First-principles data

- MnPt2Se6 [C2/m], (20-1) surface: r²SCAN surface energy per unit area 0.04 J m-2
- MgAs2O4 [#135], (201) facet: r²SCAN surface energy per unit area 0.50 J m-2
- SrNiAs2 [Cmcm], (010) surface, no spin: r2SCAN+rVV10 surface energy per unit area 0.92 J m-2
- chalcopyrite ZnGeSb2, (001) facet: r2SCAN+rVV10 (remark: may be polar) surface energy per unit area 0.77 J m-2
- GdYV2O8 [#119], (310) facet: r2SCAN+U surface energy per unit area 0.79 J m-2
- Mn3Pd7 [#12], (010) facet: r2SCAN+rVV10 surface energy per unit area 2.02 J m-2
- SrMg2Bi2 [#164], (20-21) facet: r²SCAN surface energy per unit area 0.52 J m-2
- CaNi3 [#166], (01-12) facet: r2SCAN+rVV10 surface energy per unit area 1.74 J m-2
- ZrTa3N4 [#221], (110) facet: GGA-PBEsol (remark: perhaps lowered by a distortion) surface energy per unit area 2.05 J m-2
- TbS2 [#129], (100) facet: r2SCAN+rVV10 (remark: perhaps lowered by a distortion) surface energy per unit area 0.83 J m-2
- K3SiTe3 [#12], (11-1) facet: r2SCAN+rVV10 surface energy per unit area 0.35 J m-2
- SrPrCuSe3 [Pnma], (100) surface: r2SCAN+rVV10 surface energy per unit area 0.75 J m-2
- HoNiCu4 [#187], (0001) facet, no spin: r²SCAN surface energy per unit area 1.73 J m-2
- HfTi4N4 [#12], (201) facet: r²SCAN surface energy per unit area 1.75 J m-2
- AgGaSnS4 [#82], (101) facet: r2SCAN+rVV10 surface energy per unit area 0.59 J m-2
- Mg4ZnS5 [R3m], (11-23) surface: r²SCAN (remark: may be polar) surface energy per unit area 0.79 J m-2
- RhBr3 [#62], (010) facet: r2SCAN+U+rVV10 surface energy per unit area 0.13 J m-2
- Sc3TaN4 [#13], (121) facet: r²SCAN surface energy per unit area 1.48 J m-2
- NaAu2Ga [#62], (201) facet: r²SCAN surface energy per unit area 0.62 J m-2
- MnCoB [#69], (111) facet: r²SCAN surface energy per unit area 2.27 J m-2
- Fe7Ni5 [P4/mmm], (113) surface: r²SCAN surface energy per unit area 2.33 J m-2
- K2Sb4O11 [#12], (11-1) facet: r²SCAN (remark: may be polar) surface energy per unit area 0.99 J m-2
- Ti3CuO [Cmcm], (130) surface: r²SCAN surface energy per unit area 1.86 J m-2
- SrTiTeO6 [P312], (10-12) surface: r²SCAN surface energy per unit area 0.97 J m-2
- Sc3IrSi3 [#62], (103) facet: r²SCAN surface energy per unit area 1.71 J m-2
- FeC3O3S [P-1], (101) surface, no spin: r²SCAN surface energy per unit area 0.02 J m-2
- SnSe2 [Pa-3], (221) surface: r²SCAN surface energy per unit area 0.07 J m-2
- BeZnSn2As4 [#82], (100) facet: r2SCAN+rVV10 surface energy per unit area 0.96 J m-2
- Rb3In2As2 [#71], (001) facet: r2SCAN+rVV10 surface energy per unit area 0.23 J m-2
- TaRh2 [#62], (013) facet: r²SCAN surface energy per unit area 2.40 J m-2
- Hf2AlGe3 [#38], (001) facet: r²SCAN surface energy per unit area 1.20 J m-2
- La3Al2 [#71], (011) facet: r²SCAN surface energy per unit area 0.86 J m-2